DFT results

Within HSE06, PtTa₂Se₄S₂ in C2/m is found to have a calculated electronic band gap E_g with SOC included of 0.00 eV.

Within r2SCAN, ScMgHf in P4/nmm is found to have a calculated electronic band gap E_g with SOC included of 0.00 eV.

Within r2SCAN, HfYP₂ in R3̄m is found to have a calculated electronic band gap E_g with SOC included of 0.00 eV.

Within r2SCAN, ordered Ta₁.₅Nb₁.₅Ir in Pmm2 is found to have a calculated electronic band gap E_g with SOC included of 0.00 eV.

AlHf₄C₂Se in P6̄m2 was studied in r2SCAN, where its calculated electronic band gap E_g with SOC included equals 0.00 eV.

Within HSE06, Zr2Te3 in R-3 is found to have a calculated electronic band gap E_g with SOC included of 0.00 eV.

Within r2SCAN, Zr2Pt2Ga in C2/c is found to have a calculated electronic band gap E_g with SOC included of 0.00 eV.

PbAgK₂F₆ in P2₁/c was studied in r2SCAN, where its calculated electronic band gap E_g with SOC included equals 0.00 eV.

Within r2SCAN, GaTa₂Hf in Cmcm is found to have a calculated electronic band gap E_g with SOC included of 0.00 eV.

Within HSE06, Al₇BN₈ in Cm is found to have a calculated electronic band gap E_g with SOC included of 5.08 eV.

WV₈Ta₃ in P3m1 was studied in r2SCAN, where its calculated electronic band gap E_g with SOC included equals 0.00 eV.

Au2BiSb in Pmmn was studied in HSE06, where its calculated electronic band gap E_g with SOC included equals 0.00 eV.

Within r2SCAN, SnHf₃N₂ in P6₃/mmc is found to have a calculated electronic band gap E_g with SOC included of 0.00 eV.

Within HSE06, ordered YTe₀.₇₅S₀.₂₅ in Cmmm is found to have a calculated electronic band gap E_g with SOC included of 0.00 eV.

Within r2SCAN, FeB-type PtY is found to have a calculated electronic band gap E_g with SOC included of 0.00 eV.

Within HSE06, ScY₅Sb₆ in C2/m is found to have a calculated electronic band gap E_g with SOC included of 0.00 eV.

Within HSE06, BiInNi in F4̄3m is found to have a calculated electronic band gap E_g with SOC included of 0.00 eV.

HfTiZn2 in Fm-3m was studied in r2SCAN, where its calculated electronic band gap E_g with SOC included equals 0.00 eV.

Within r2SCAN, Hg₂RbFr₃F₉ in P3̄m1 is found to have a calculated electronic band gap E_g with SOC included of 0.00 eV.

ordered ScSb₀.₅P₀.₅ in R3̄m was studied in r2SCAN, where its calculated electronic band gap E_g with SOC included equals 0.00 eV.

Within r2SCAN+rVV10, Cr₄PbSe₈ in R3̄m is found to have a calculated electronic band gap E_g with SOC included of 0.00 eV.

RhHfY in Imma was studied in r2SCAN, where its calculated electronic band gap E_g with SOC included equals 0.00 eV.

VHf₅N₆ in C2/m was studied in r2SCAN, where its calculated electronic band gap E_g with SOC included equals 0.00 eV.

ordered La₃SbTe₀.₅S₁.₅ in C2/m was studied in HSE06, where its calculated electronic band gap E_g with SOC included equals 0.00 eV.

Within r2SCAN, Al₄AuNi in P4/mmm is found to have a calculated electronic band gap E_g with SOC included of 0.00 eV.

Ru₄WTa₅ in P4/mmm was studied in r2SCAN, where its calculated electronic band gap E_g with SOC included equals 0.00 eV.

BiSr₂O₄ in Pbam was studied in HSE06, where its calculated electronic band gap E_g with SOC included equals 0.00 eV.

Within r2SCAN, CuIr₉Nb₂ in P4/mmm is found to have a calculated electronic band gap E_g with SOC included of 0.00 eV.

Re₂Sc₃Si₄ in C2/c was studied in r2SCAN, where its calculated electronic band gap E_g with SOC included equals 0.00 eV.

Within r2SCAN, YIr4Si2 in P42/mnm is found to have a calculated electronic band gap E_g with SOC included of 0.00 eV.

Within HSE06, Pb₂CsF₇ in Cmmm is found to have a calculated electronic band gap E_g with SOC included of 0.00 eV.

Y3Mg3RhIrCu in P-6 was studied in r2SCAN, where its calculated electronic band gap E_g with SOC included equals 0.00 eV.